Formula	Case	Functional	Result
A15 Nb$_3$Ge	$\mathrm{Ag_{Nb}}$, 1 in 24	r2SCAN	a 5.143 Å; average distance from the dopant site to its 14 nearest neighbors 3.030 Å; relative change in volume per atom -0.059 %
orthorhombic PdS$_2$	2D form, 1 layer	rev-vdW-DF2	ionization potential (IP) 5.77 eV